DFT results

With DFT-r2SCAN, we obtain for an atomically thin sheet of Ga1 In5 S6 (remark: doubtful) an EA of 4.30 eV.
Calculations on a sheet of SnBiSbS4 with PBE+D3(BJ) (remark: doubtful) yield an EA of 5.10 eV.
Calculations on an atomically thin sheet of Bi1 In1 Te3 with SCAN (remark: doubtful) yield an EA of 4.68 eV.
With DFT-r2SCAN, we obtain for an atomically thin sheet of S1 Se1 Zr1 (remark: doubtful) an EA of 5.07 eV.
With DFT-PBE, we obtain for an atomically thin sheet of Ga6 S1 Se2 Te3 (remark: doubtful) an EA of 4.42 eV.
With DFT-HSE06, we obtain for an atomically thin sheet of S3 Se1 W2 (remark: doubtful) an EA of 3.32 eV.
Calculations on an atomically thin sheet of Ge3 Se4 Sn1 (+0.8% in-plane biaxial strain) with PBE+SOC (remark: doubtful) yield an EA of 3.36 eV.
Calculations on an atomically thin sheet of Ge1 S1 (-0.75% in-plane biaxial strain) with PBE+D3(BJ) yield an EA of 3.25 eV.
With HSE06@PBE, we obtain for an atomically thin sheet of Bi1 Ge1 Sb1 Te4 (+3% uniaxial strain along the shortest lattice vector, other dimensions fixed) (remark: doubtful) an EA of 4.23 eV.
Calculations on an atomically thin sheet of B2 N1 P1 (uniaxial strain of +1.6% parallel to the shortest primitive vector) with DFT-PBEsol yield an EA of 3.28 eV.
Calculations on an atomically thin sheet of Mo1 S2 Se1 Te1 W1 with DFT (LDA) (remark: doubtful) yield an EA of 4.76 eV.
With LAK, we obtain for an atomically thin sheet of Cd2 Cl3 I5 Mg2 (+4% in-plane biaxial strain) an EA of 3.65 eV.
With DFT-r2SCAN, we obtain for an atomically thin sheet of Hf1 Mo1 S4 (remark: doubtful: the k-points may have missed a band edge, or a crossing of bands) an EA of 6.30 eV.
Calculations on an atomically thin sheet of Bi4 Ge1 Se8 Sn1 with DFT-HSE06 (remark: doubtful) yield an EA of 5.71 eV.
With DFT-PBEsol, we obtain for an atomically thin sheet of Cd1 O6 Pb5 an EA of 2.28 eV.
With rev-vdW-DF2, we obtain for a sheet of SnSe (on the lattice of GeSe) an EA of 3.37 eV.
Calculations on a sheet of PtSe2 with DFT-PBE yield an EA of 4.36 eV.
With PBE+D3(BJ), we obtain for an atomically thin sheet of Bi1 Sb1 Se1 Te2 an EA of 4.35 eV.
With DFT (LDA), we obtain for an atomically thin sheet of S1 Se1 Sn1 (remark: doubtful) an EA of 5.55 eV.
Calculations on an atomically thin sheet of Sc2 Se2 Te1 (+1.2% in-plane biaxial strain) with DFT-r2SCAN yield an EA of 4.55 eV.
Calculations on an atomically thin sheet of S1 Se1 W1 (uniaxial strain of +1% parallel to the shortest primitive vector) with DFT-PBEsol yield an EA of 3.63 eV.
Calculations on a sheet of Bi2BrICl4 with DFT-PBEsol (remark: doubtful) yield an EA of 4.26 eV.
Calculations on a sheet of WPCl (+2% biaxial strain in its plane) with HSE06@PBE (remark: doubtful) yield an EA of 5.08 eV.
Calculations on an atomically thin sheet of Mo1 Se1 Te1 with DFT-PBE (remark: doubtful) yield an EA of 4.22 eV.
With HSE03, we obtain for an atomically thin sheet of Pt2 S1 Se3 (lattice fixed to that of Ge2SSe3) (remark: doubtful) an EA of 4.10 eV.
With DFT-r2SCAN, we obtain for a sheet of InGaSSe (remark: doubtful) an EA of 4.33 eV.
With DFT (LDA), we obtain for a sheet of SnGeBi4Te8 (+1% uniaxial strain in its plane, at right angles to a shortest lattice vector) (remark: doubtful) an EA of 5.13 eV.
Calculations on an atomically thin sheet of B1 C1 O1 Sc1 with DFT-HSE06 (remark: doubtful) yield an EA of 3.72 eV.
Calculations on an atomically thin sheet of S4 Se2 Zr3 with DFT-PBEsol yield an EA of 5.29 eV.
Calculations on an atomically thin sheet of Cd1 Cl4 Zn1 (+0.5% in-plane biaxial strain) with DFT-r2SCAN yield an EA of 3.60 eV.
With DFT-PBEsol, we obtain for an atomically thin sheet of Al1 Br3 (lattice fixed to that of IrBr3) an EA of 2.97 eV.
Calculations on an atomically thin sheet of Bi2 Ge1 Te4 with DFT-r2SCAN yield an EA of 4.17 eV.